DFT results

With RPBE on r²SCAN+rVV10 geometries, we obtain for lone gold atom on a free-standing one-layer 1H-MoS$_2$ membrane with one missing S atom in the top face (remark: not checked against measurements) a crossing barrier from the upper face to the lower face, with the landed adatom as initial state of 6.13 eV and a penetration barrier from below, relative to the landing site of 4.53 eV.

Calculations on Ti$_{i}$ in CaF$_2$ in Fm-3m with hybrid DFT (HSE06) (remark: the guest may have taken a host atom's site) yield a nearest-neighbour distance d$_{NN}$ of Ti (neighbour: F), charge +4 of 1.88 Å and a nearest-neighbour distance d$_{NN}$ of Ti (neighbour: F), charge +3 of 1.94 Å.

With harmonic transition-state theory on optB88-vdW//rev-vdW-DF2, we obtain for MoO$_2$Br$_2$(a) → MoOBr$_2$(a) + O(a) on the Mo(110) surface with a preadsorbed oxygen density of 6.2 atoms/nm² (1.12 nm² surface supercell) (remark: the same calculation in rev-vdW-DF2 missed its lab check on clean surfaces' barriers; the layer rearranges into a higher form than its reference, and a lower one may exist; may be too fast, as any rise to the separated fragments isn't counted) a common logarithm of the reaction probability per surface collision from the gas phase at 300 °C, layer blocking not included of 0.0.

Calculations on an O atom (bonded to 1 In, 1 Ga and 1 Zn; 3.12 Å from the defect) at an O vacancy holding one H (charge +1; as H on metal; the missing O was bonded to 1 In, 1 Ga and 2 Zn; nearest metals Ga at 1.7 Å, Zn at 2.1 Å, Zn at 2.3 Å, In at 2.8 Å and Ga at 3.5 Å) in amorphous In-Ga-Zn oxide (In:Ga:Zn = 1:3:2) with DFT (r2SCAN) (remark: such values missed their lab check; a learned potential made the glass) yield a nuclear quadrupole coupling constant C_Q of ¹⁷O of 5.43 MHz and an EFG tensor asymmetry of 0.21.

With hybrid DFT (HSE06), we obtain for a regular Al-O bond near the interface of amorphous Al2O3 on β-Ga2O3(-201) (1.7 Å into the amorphous Al2O3 from interface 1, total charge 0, reaction: among the atoms of Al-O + H2, a step that breaks Al-O and forms Al-H) (remark: one path at one site in one model; an end point may not be fully relaxed; not checked against measurements) an energy of the reaction-path end point relative to the neutral site and H$_2$ at infinite separation of 2.16 eV.

Calculations on F$_{N}$ in BN in F-43m (q = +2, defect density 1×10²⁰ cm⁻³, without phonon-carrier scattering) with r²SCAN + T-matrix and Boltzmann transport (remark: this method missed its lab check on dopants that give free carriers) yield a lattice thermal conductivity at room temperature with defect scattering from the mass difference only of 764 W/m-K.

Calculations on N$_{i}$ in diamond cubic Si (charge state +1) with DFT (r2SCAN) (remark: rough, as an atom is too loosely held to be harmonic) yield a radial force constant of the shortest N–Si pair of 23.0 eV/Å² and a N–Si stretching force constant for the 2nd to 3rd nearest Si atoms of 12.3 eV/Å².

With r²SCAN+rVV10, we obtain for a 180° wall with an (100) wall plane in the polar o-phase (Pca2_1) of Hf$_{0.5}$Zr$_{0.5}$O$_2$ (with the tetragonal pattern kept and the polar layers shifted by half a cell, cations ordered in planes that alternate along a) an avg. Zr bond length, mid-domain of 2.159 Å, an avg. Hf bond length, mid-domain of 2.144 Å, a mean Zr bond length at the domain wall of 2.172 Å, a mean Hf bond length at the domain wall of 2.153 Å, a mean bond length l$_{av}$ of Zr at the top of the barrier to domain-wall motion of 2.169 Å and a mean bond length l$_{av}$ of Hf at the top of the barrier to domain-wall motion of 2.128 Å.

With transition-state theory on rev-vdW-DF2//r²SCAN+rVV10, we obtain for the reaction N-H* + Mo(NMe2)4 → N-Mo(NMe2)3* + HNMe2 (Mo(NMe2)4 = tetrakis(dimethylamido)molybdenum) at a full inhibitor layer of acetylacetone (enol) (bound by Hacac + NH2* → C5H7O2* + NH3; 3.4 per nm²) on NH$_2$/NH-terminated amorphous Si$_3$N$_4$ (4.3 NH$_2$/nm², 4.3 NH/nm²) (surface cell area 1.16 nm², p = 10 Pa) (remark: not checked against measurements; from a constrained structure, not a true saddle; its edge-sharing tetrahedra may be unusually reactive; its electronic state is in doubt; one patch of a glass that a learned potential made; the slab has a lower form; with estimated vibrations) a log10 k$_{fwd}$ (k$_{fwd}$ in s⁻¹, adsorbed reactant) at 250 °C of -58.4.

Calculations on the etch step (*CH2)2(*O)SiF + HF(g) → (*CH2)2SiF2 + *OH (HF breaking the Si-O back bond; CH2 in place of two of the site's O neighbours) on SiO$_2$(101) surface in the α-cristobalite phase with a silanol number of 4.9 OH/nm² (single silanols) (1.63 nm² supercell) with r²SCAN+rVV10 (remark: this method missed its lab check on barriers) yield a reaction barrier measured from the adsorbed initial state of 1.74 eV, an energy of the transition state with respect to the infinitely separated reactants of 1.04 eV and a reverse barrier height of 1.22 eV.

With DFT (r2SCAN), we obtain for monoclinic (P21/c) HfO2 with Sc on 6.25% of the cation sites and compensating vacancies on 1.56% of the O sites (clamped to the polar phase's (111) plane at +3% biaxial strain, in its own lowest orientation, one quasi-random Hf30Sc2O63 cell) (remark: not checked against measurements) a min(a$_{pc}$, b$_{pc}$, c$_{pc}$) of 4.977 Å, a median of the three pseudocubic lattice parameters of 5.149 Å and a max(a$_{pc}$, b$_{pc}$, c$_{pc}$) of 5.320 Å.

With harmonic transition-state theory on optB88-vdW//rev-vdW-DF2, we obtain for the reaction AlCpCl2* → AlCl2* + (Cp)* on Al-terminated Al3Ti(110) (remark: the same calculation in rev-vdW-DF2 missed its lab check on barriers; the saddle has no imaginary mode on a rigid slab) a log10 of the forward rate constant in s⁻¹ at 200 °C of 7.6, a log10 of the forward rate constant in s⁻¹ at 300 °C of 8.6, a log10 of the forward rate constant in s⁻¹ at 400 °C of 9.2, a lg(k$_{rev}$/s⁻¹) at 300 °C, site-normalised, unit coverages of 9.5 and a log10 of the reaction probability per gas-surface collision at 300 °C of 0.0.

With transition-state theory on HSE06-D3(BJ)//r²SCAN+rVV10, we obtain for the reaction Ru(C5H5)* + H2 → RuH* + CpH on hydroxylated monoclinic ZrO2(-111), with 4.5 bridging OH per nm², carrying the product of O-H* + RuCp2 → O-Ru(C5H5)* + CpH (surface cell area 1.33 nm², p = 10 Pa) (remark: not checked against measurements; a lower path may exist; the precursor's own reaction is doubtful; with estimated vibrations) a log10 k$_{fwd}$ (k$_{fwd}$ in s⁻¹, adsorbed reactant) at 250 °C of -9.5.

Calculations on Ni2NbAl in Fm-3m (r2SCAN structure) with HSE06 + Boltzmann transport with a constant mean free path (remark: the same calculation in r2SCAN missed its lab check; the lattice has imaginary phonons at 295 K in one or more functionals) yield an ordinary R$_H$ (295 K, B → 0) of 3.44 ×10⁻¹⁰ m³/C.

Calculations on Cl on O's site in a stack of orthorhombic Hf0.5Zr0.5O2 between W(001) electrodes with 6.0 more O per nm² (1.5 angstrom from the electrode's outer atomic plane at interface no. 1, bonding partners 1 W and 2 Zr, 7.5×10¹³ per square centimetre) with DFT (PBEsol) (remark: one site in one model; the defect moves or rebonds away from this site) yield a Bader charge transfer from defect to electrode, in electrons gained by the electrode of 0.41 and an atoms-in-molecules (AIM) net charge on the chlorine atom of -0.68 e.

Calculations on the aqueous cleavage of the Ti-N bond of Ti(OOH)(OH)2-NHTi(OH)3 (a cluster model of titanium nitride in peroxide) by H2O2 (keeping its O-O bond) (3 further explicit waters, etchant at 1 mol/L, a path on which the metal first binds the new group) with LC-ωPBE-D3(BJ)/SMD//B3LYP-D4 (remark: this method missed its lab check; the change with temperature is unreliable; the metal has fewer neighbors than in many solids, so may react far more easily than its film; the metal may hold too few waters; ωB97M-V's barriers on metals are below measured ones; forms with a further bridge, which can be much lower, were left out) yield a log10(k$_{Eyring}$/s⁻¹) per bond at 80 °C with 1 mol/L etchant of 2.4.